* isolated Mo atom adsorbed at the B-type ledge of Co(0001) (triangular microfacet geometry): RPBE (remark: the same calculation in r2SCAN+rVV10 missed its lab check on metal adatoms) adatom adsorption energy at the lower step edge, referenced to the isolated atom (negative if bound) -4.064 eV
* isolated Ni atom adsorbed at the B-type ledge of Zr(0001) (triangular microfacet geometry): PBEsol (remark: the same calculation in r2SCAN+rVV10 missed its lab check on metal adatoms; the adatom is metastable, as it's lower once it enters or rearranges the surface) adatom adsorption energy at the lower step edge, referenced to the isolated atom (negative if bound) -5.879 eV